formula & case & method & remark & core-level In 3d5/2 binding-energy shift (relative to the substrate's own line) [eV] & initial-state part of the In 3d5/2 shift (relative to the substrate's own line) [eV] & final-state (screening) part of the In 3d5/2 shift (relative to the substrate's own line) [eV] \\
\hline
pristine am-InGaZnO$_{4}$ surface & surface In atom (bonded to 4 O, and to Cl of the adsorbate; 1.2 Å below the adsorbate-free surface's top heavy atom) beside intact adsorbed ZrCl4, adsorbed at a surface density of 0.86 × 10¹⁴ per cm² & r²SCAN ΔSCF on r²SCAN+rVV10 geometries & its lab check passed, but had no case like this; one small patch, and a learned potential made the glass & 0.28 & 0.22 & 0.06 \\